Calculated properties

Compound	Space group	Theory	ρ(300 K) [micro-ohm cm]	lab value
Y<sub>3</sub>ZnAl<sub>2</sub>	P4/mmm	PBEsol	36.4	-
Mo (molybdenum)	Im-3m	PBEsol	5.3	resistivity 5.2 μΩ cm (bcc, 273 K)